## CsCl-type CoSi (Pm-3m)
DFT (r2SCAN) results
average energy of a set of vacancies: -0.61 eV

## tungsten aluminum silicide (WAlSi) (P3212)
DFT (r2SCAN) results
average energy of a set of vacancies: 2.49 eV

## Y3Ni2Ga9 (Immm)
DFT (r2SCAN) results
average energy of a set of vacancies: 0.77 eV

## CoGaAl (Pmmm)
DFT (r2SCAN) results
average energy of a set of vacancies: 1.37 eV

## naldrettite (Pd2Sb)
DFT (r2SCAN) results
average energy of a set of vacancies: 0.76 eV

## C11b TaNi2
DFT (r2SCAN) results
average energy of a set of vacancies: 2.34 eV

## YNiAl2 (Cmcm)
DFT (PBEsol) results
average energy of a set of vacancies: 2.15 eV

## Ni3Cu2Al intermetallic (P-3m1)
DFT (PBEsol) results
average energy of a set of vacancies: 1.69 eV

## Mn3FeGa4 intermetallic (P4/mmm)
DFT (r2SCAN) results
average energy of a set of vacancies: 0.77 eV

## ScCoAl intermetallic (Cmcm)
DFT (r2SCAN) results
average energy of a set of vacancies: 2.09 eV

## Cs4KBi4 (C2/m)
r²SCAN+rVV10 results
average energy of a set of vacancies: 0.91 eV

## LiHf2Al5 intermetallic (Pbam)
DFT (r2SCAN) results
average energy of a set of vacancies: 1.64 eV

## rhodium copper antimonide (Rh2CuSb) (I4/mmm)
r²SCAN+rVV10 results
average energy of a set of vacancies: 1.03 eV

## scandium vanadium germanide (ScVGe) (I4/mmm)
DFT (PBEsol) results
average energy of a set of vacancies: 2.31 eV

## MnFeGa intermetallic (P63/mmc)
DFT (r2SCAN) results
average energy of a set of vacancies: 0.94 eV

## scandium rhodium silicide (ScRh3Si2) (Imma)
DFT (r2SCAN) results
average energy of a set of vacancies: 1.82 eV

## Ni2TiIn intermetallic (Fm-3m)
DFT (r2SCAN) results
average energy of a set of vacancies: 0.86 eV

## DyRhCu intermetallic (Imma)
DFT (r2SCAN) results
average energy of a set of vacancies: 1.26 eV

## titanium gallium antimonide (Ti10Ga3Sb3) (P-62m)
DFT (r2SCAN) results
average energy of a set of vacancies: 1.78 eV

## Sc2CoZn (P4/mmm)
DFT (r2SCAN) results
average energy of a set of vacancies: 1.52 eV

## ScNiGa2 intermetallic (Cmcm)
DFT (r2SCAN) results
average energy of a set of vacancies: 1.84 eV

## SrGa2Al2 (I4/mmm)
DFT (r2SCAN) results
average energy of a set of vacancies: 0.97 eV

## TaCu intermetallic (P4/nmm)
r²SCAN+rVV10 results
average energy of a set of vacancies: 2.19 eV

## barium gallium germanide (Ba4GaGe3) (Pmm2)
DFT (r2SCAN) results
average energy of a set of vacancies: 1.14 eV

## FeGa4Al intermetallic (I4/mcm)
DFT (r2SCAN) results
average energy of a set of vacancies: 0.91 eV

## SrCu2Zn9 intermetallic (I41/amd)
DFT (r2SCAN) results
average energy of a set of vacancies: 1.19 eV

## Tb5Cu2Bi intermetallic (I4/mcm)
DFT (r2SCAN) results
average energy of a set of vacancies: 1.26 eV

## Y3Mg5 (Cmmm)
DFT (r2SCAN) results
average energy of a set of vacancies: 1.42 eV

## ScNiZn intermetallic (Cmcm)
DFT (r2SCAN) results
average energy of a set of vacancies: 1.60 eV

## ruthenium silicide (Ru5Si3) (Pbam)
DFT (r2SCAN) results
average energy of a set of vacancies: 1.38 eV

## Co8Ir intermetallic (I4/mmm)
DFT (r2SCAN) results
average energy of a set of vacancies: 1.61 eV

## MnP-type PdGe (Pnma)
DFT (r2SCAN) results
average energy of a set of vacancies: 0.96 eV